| crystal | space group | system | theory | strain energy [meV atom⁻¹] | uniaxial stress (tension positive) [GPa] |
|---|---|---|---|---|---|
| hexagonal La₂O₃ | P3̄m1 | uniaxial [11̄00] strain of -1.5% | r2SCAN | 1.074 | -1.405 |